GGA-PBEsol predicts that the band of the O-H stretch of weakly hydrogen-bonded OH bonded to Si (the 3rd highest in wavenumber of 3 such; one mode per cell) at the reacting site after the step O-H* + HfI4 → O-HfI3* + HI on Q³ α-cristobalite SiO2(101) surface (4.9 SiOH nm⁻²) (1.6 nm² cell) (remark: not checked against measurements; the product may have lower forms; rough, from few k-points) has an infrared intensity per cell, sum of the two in-plane polarizations of 890 km/mol.
r²SCAN gives Fe on Ga's site at the Ga core of the perfect 60° dislocation in GaAs [F-43m] (Burgers vector 1/2⟨110⟩, line along ⟨110⟩, glide plane (111), core structure: glide set, with a 5/7 ring and a single period, one defect per 16.0 Å of line) (remark: not checked against measurements; includes the potential of a charged line, which depends on the cell) an ε(0/-1) − E_VBM,bulk at the core of 0.27 eV.
HSE06 ΔSCF on r2SCAN geometries predicts that an O atom (neighbours Ga at 1.87 Å (which has 4 O), In at 2.19 Å (6 O), In at 2.33 Å (6 O), In at 2.46 Å (7 O)) in In-Ga-O in the amorphous phase (In:Ga at. ratio 3:1) (defect-free, quenched sample 7) (remark: not checked against measurements; a learned potential made the glass) has an O 1s core-level shift (CLS) from the mean O binding energy in the pristine film of 0.00 eV.
r²SCAN predicts that C on P's site next to Si on In's site in zinc-blende InP [F-43m] (charge 0, C3v symmetry, local vibrational mode: the 4th highest of 6 found about its light atoms) (remark: further local modes may be missing; may lie within the host's longitudinal optical band) has a mode frequency (harmonic) of 361 cm⁻¹, a harmonic vibrational wavenumber after ¹²C → ¹³C isotopic substitution of the defect's C of 360 cm⁻¹ and a harmonic wavenumber for ²⁸Si → ³⁰Si isotopic substitution at the Si atom of the defect of 357 cm⁻¹.